Calculated properties

silver bismuth oxide AgBiO$_{3}$ in Cmmm
functional: r2SCAN
electronic DOS at the Fermi energy: 0.22 per eV per atom

C$_{11}$H$_{10}$BrF$_{3}$N$_{2}$O$_{3}$S in P-1
functional: r2SCAN+rVV10
mean atomic volume: 11.0 Å³/atom

C13H8Cl4N2 in P-1
functional: r2SCAN+rVV10 shifted to the HSE06 gap
threshold energy for direct absorption of 1 per micrometer: 3.93 eV
calculated absorption onset relative to the band gap: 0.10 eV
threshold energy for direct absorption of 10 per micrometer: 4.04 eV
589 nm absorption coefficient due to k-conserving transitions: 0.00 per μm
ideal PCE at 0.5 μm absorber thickness (direct transitions only): 0.1 %

Ag$_{3}$Ru(NH$_{3}$)$_{6}$(CN)$_{6}$·2H$_{2}$O in P-1
functional: r2SCAN+rVV10
mean atomic volume: 10.2 Å³/atom